With r2SCAN, we obtain for the (110) surface of Zn3MoN4 in Pmn21 an E_surf of 1.0 J/m².